Simulation summary

We ran DFT (r2SCAN) on K2SBr3Cl3 (Fmm2) and found that its energy of mixing from K2SCl6 and K2SBr6 in the Fm-3m structure is 5.932 meV/atom.

When K2SBr5Cl (I4mm) is calculated with WC (remark: doubtful: the cell and its end members may not have kept one structure), the energy of mixing from K2SCl6 and K2SBr6 in the Fm-3m structure is 3.198 meV/atom.